PBEsol predicts that a (010)-oriented slab of WPt<sub>2</sub> (≈8 Å thick, Pt → Ir substitution at the outermost Pt sites) has an average DOS within approximately ±0.2 eV of the Fermi level of 1.193 states/eV per atom.
HSE03 gives the (010) face of LaCo<sub>2</sub>Ga<sub>5</sub> (Immm) (6.8 Å slab) an average DOS within approximately ±0.2 eV of the Fermi level of 0.345 states/eV per atom.